crystal, symmetry, case, functional, remark, surface energy γ [J/m²]
SnGe, "P6_3/mmc, #194", "(10-10)-oriented surface, 10.1 Å slab", GGA-PBE, doubtful: it includes the strain energy of another functional's geometry, 0.3
GeSiO4, "Pmn2_1, #31", "(1 0 0)-oriented surface, 7.0 Å slab", GGA-PBEsol, -, 2.5
NbTi2Hf2N5, "Imm2, #44", "(0 1 0)-oriented surface, 4.4 Å slab", r²SCAN, doubtful: it includes the strain energy of another functional's geometry, 1.5
CoAg2Sn2, P-6m2, "(11-20) surface, 6.6 Å film", GGA-PBEsol, -, 1.1